Formula & System & Functional & Remark & Marcus capture barrier (hole capture at charge 0) [eV] \\
\hline
diamond cubic silicon & nitrogen–germanium complex (N$_\text{i}$–Ge$_\text{Si}$), net spin 0 μB at charge +1 and 1 μB at charge 0 & HSE06 & such barriers missed their lab check, and real ones can be far lower & 0.23 \\